[r²SCAN+rVV10] amorphous SiO2 surface bearing 4.1 OH groups per nm², reaction OH* + EtSH → SEt* + H2O (surface group's replacement), surface supercell of 1.45 nm² (remark: not checked against measurements; one patch of a glass that a learned potential made): adsorption energy before reaction (negative if bound) = -0.76 eV, ΔE_rxn from the separated reactants to the separated products = 0.69 eV, reaction energy ΔE, separated reactants → separated products, at the most favorable site found = 0.39 eV, reaction energy from separated reactants to adsorbed products, before desorption = 0.25 eV, energy of desorption of the gaseous product = 0.44 eV
[GGA-PBEsol] gadolinium-doped Hf0.5Zr0.5O2 in the polar Pca2_1 phase, Gd on 6.25% of cation sites with compensating V_O on 1.56% of O sites, (111) layer under equibiaxial strain of -2%, one Hf15Zr15Gd2O63 special quasi-random cell, domain-wall-free switching with interchange of spacer and polar sublayers (remark: the same calculation in r2SCAN+rVV10 missed its lab check; real films switch at far lower fields): intrinsic coercive field from the maximum slope of the switching path, forward = 7.7 MV/cm, backward-switching intrinsic E_c, from the steepest gradient of the energy–polarization path = 6.0 MV/cm
[RPBE on r²SCAN geometries] Cu (space group Fm-3m), Te_Cu at the (111) intrinsic stacking fault (remark: not checked against measurements): E_seg at the site nearest the fault plane, negative for binding = -0.122 eV
[r²SCAN+rVV10 with HSE06 band edges] alpha-OSn (space group P4/nmm), Nb_Sn, chemical potentials referenced to the elemental phases (remark: an unsure finite-size correction; not checked against measurements): defect formation energy at mid-gap = -0.08 eV, favoured charge state with the Fermi energy at the middle of the band gap = 2 e
[r²SCAN on r²SCAN+rVV10 geometries] bare Mo(110) slab, reacted MoCl5 (split into ClMo (on Mo) and 4 × Cl (on Mo)), surface coverage 0.89 nm⁻² (remark: other products may be lower): WF after adsorption = 5.12 eV
[GGA-PBEsol] NiSi2, loosely packed step along the [11-2] direction on the (111) facet, fluorite structure, unreconstructed, terrace ending in a whole Si-Ni-Si layer, one layer high, from the vicinal (132) surface with terraces 7.6 Å wide, third lowest-energy edge termination in PBEsol at midway chemical potentials, whose least coordinated atom is Ni with 4 neighbours, with 1 fewer Si atom per period than the crystal and its terraces would have, mean over the Si atoms with 7 neighbours within 2.80 Å: atomic shift from the bulk-truncated position perpendicular to the vicinal plane (positive toward the vacuum) = -0.04 Å, average bond length change relative to bulk = -0.8 %
[r²SCAN+rVV10] Si(100)-(2×1):Cl with one Cl per dimer atom, etch step (*Si)2(*SiCl)SiCl + HF(g) → (*Si)2SiClF + *SiHCl (HF breaking the Si-Si dimer bond), in-plane cell area of 1.18 nm² (remark: this method missed its lab check on barriers): reaction barrier measured from the adsorbed initial state = 1.65 eV, transition-state energy relative to the separated reactants = 1.48 eV, reverse barrier height = 2.09 eV
[r²SCAN+rVV10] hydroxylated (-111) surface of monoclinic HfO2, bearing 2.3 terminal and 2.3 bridging OH groups per square nanometre, reaction OH* + aniline → NHPh* + H2O (surface group's replacement), surface supercell of 1.31 nm²: d_Hf-N (new bond, final state) = 2.11 Å
[r²SCAN+rVV10] 2×1-reconstructed Si0.5Ge0.5(100) surface, one H per dimer atom, etch step F2(g) → F (on a further Si) + F (on its neighbour Si), with the surface's Si-Si and Ge-Si parted (the first reaction of F2 near the Ge-Si back bond of (*Si)2(*SiH)GeH), initial bond lengths at one Si site: Si–Si 2.36, 2.36, 2.39 Å, Si–Ge 2.41 Å, cell area 1.22 nm² (remark: one random arrangement of the alloy): zero-point energy correction to the reaction energy, from separated reactants to product = 0.04 eV
[r2SCAN meta-GGA] non-crystalline In–Ga–Zn oxide with [In]:[Ga]:[Zn] = 1:3:6, O atom (bonded to 1 In and 3 Zn; 3.39 Å from the defect) at interstitial H (charge +1; as a hydroxyl; nearest metals Zn at 2.5 Å, In at 2.5 Å, Zn at 2.8 Å, In at 2.8 Å and Zn at 2.8 Å) (remark: such values missed their lab check; a learned potential made the glass): C_Q (e²qQ/h) of ¹⁷O = -2.29 MHz, EFG tensor asymmetry = 0.68
[RPBE//rev-vdW-DF2] reaction Ti(CH3CH(CH3)O)4(NH3)* → Ti(CH3CH(CH3)OH)(CH3CH(CH3)O)3(NH2)* on N/Ti-terminated TiN(100) (remark: only an estimate, as no saddle converged): forward barrier E_a,fwd, referenced to the adsorbed reactant = 1.33 eV
[RPBE on rescaled rev-vdW-DF2 geometries] In in place of one Pt atom in the top plane of the Pt(111) surface (remark: the same calculation in rev-vdW-DF2 missed its lab check on pure metals): In-on-Pt defect formation energy E_f (chemical potentials: gas-phase InH3 − 3/2 H2 for In, elemental solid for Pt) = -3.59 eV, segregation energy ΔE_seg referenced to a like site 4.6 Å beneath the surface (negative values favour this site) = -0.59 eV
[rev-vdW-DF2//r²SCAN+rVV10] N2O on pristine cubic (bixbyite) In2O3(111), molecular adsorption, coverage 0.56 nm⁻²: adsorption energy, defined as E(adsorbate/surface) − E(surface) − E(free adsorbate) = -0.34 eV
[RPBE//rev-vdW-DF2] reaction COOH* → CO* + OH* on Mo/Si-terminated tetragonal MoSi2(110): forward barrier E_a,fwd, referenced to the adsorbed reactant = 0.53 eV
[HSE06 on r²SCAN geometries] non-crystalline In–Ga–Zn oxide with [In]:[Ga]:[Zn] = 3:1:2, O atom (bonded to 2 In and 2 Zn at 1.94 to 2.22 Å), undefected host, quenched structure no. 5 (remark: such values missed their lab check; a learned potential made the glass): C_Q (e²qQ/h) of ¹⁷O = 3.53 MHz
[a collision-limit estimate on ωB97M(2)//PBE0-D3(BJ)] the gas-phase reaction GeCl2(OH)2 → GeCl2(OH) + OH (remark: not checked against measurements): common logarithm of an upper bound on the high-pressure-limit rate constant in s⁻¹ at 200 °C = -28.3, common logarithm of an upper bound on the high-pressure-limit rate constant in s⁻¹ at 300 °C = -20.2, common logarithm of an upper bound on the high-pressure-limit rate constant in s⁻¹ at 400 °C = -14.5
[r²SCAN+rVV10//rev-vdW-DF2] HI_ads + O_ads -> OH_ads + I_ads on Al3Ti(110) (Al-terminated) (remark: the same calculation in rev-vdW-DF2 missed its lab check; the top lies below the separated reactants or products): transition-state energy relative to the separately adsorbed reactants = -0.04 eV
[LAK on r²SCAN geometries] amorphous Ga-Zn oxide (Ga:Zn = 1:2), Ga atom (bonded to 5 O; 3.50 Å from the defect) at interstitial H (charge -1; as H on metal; nearest metals Ga at 1.6 Å, Zn at 1.8 Å, Zn at 2.8 Å, Ga at 2.9 Å and Ga at 2.9 Å) (remark: such values missed their lab check; a learned potential made the glass; usually not the lowest form at this charge; the sign means little, as η is near 1): C_Q (e²qQ/h) of ⁷¹Ga = -20.6 MHz
[r2SCAN meta-GGA] Si2ON2 (space group Cmc21), W on Si's site (remark: this charge state isn't settled): Q_Bader(W), q = -2 = 1.80 e, Q_Bader(W), q = -3 = 1.57 e
[transition-state theory on RPBE-D3(0) on r²SCAN+rVV10 geometries] single Kr atom on pristine freestanding graphene (remark: not checked against measurements; bonds of the sheet break open; rough, by a factor of ten or more; no tunnelling): base-10 logarithm of the membrane-crossing rate per opening in s⁻¹ from the gas phase at 1 bar and 25 °C = -306.6, base-10 logarithm of the membrane-crossing rate per opening in s⁻¹ from the gas phase at 1 bar and 400 °C = -132.7
[r2SCAN meta-GGA] interstitial F in non-crystalline In-Zn oxide of metal ratio In:Zn = 1:3, Q = -1, fluoride ion, CN = 2, r(Zn–F) = 1.96/2.05 Å (remark: a learned potential made the glass): highest defect-mode frequency in the harmonic, fixed-host approximation = 407 cm^-1, Bader charge of that F = -0.80 e
[RPBE on r²SCAN+rVV10 geometries] Pt(001)/P4mm-PbTiO3(001)/Pt(001) junction in short circuit, 17 cation planes thick, ending in TiO2, fcc Pt strained to fit the film, abrupt single-domain model, with Hf in place of all the outermost cations at its top interface, polarized toward the top interface (remark: not checked against measurements): change in electron barrier height at the top interface relative to the stoichiometric interface = 1.28 eV
[DD-PBE0 on HSE06 geometries] corundum (Al2O3), Cu_Al, charge +1, spin 1/2, about C1 symmetry, nucleus: Cu with 6 O at 1.86 to 1.99 Å, part of the defect and with the most spin: atomic spin population (Voronoi partitioning) = 0.561 electrons
[RPBE//r²SCAN+rVV10] initially clean Al(110) after adsorption of 17.8 F atoms per nm², removal of one surface atom as AlF3(g), cell area 0.90 nm² (remark: not checked against measurements; a rebuilt layer, which a real surface needn't reach; an upper bound): removal energy at the easiest site found, with any ligands taken from the surface = 2.19 eV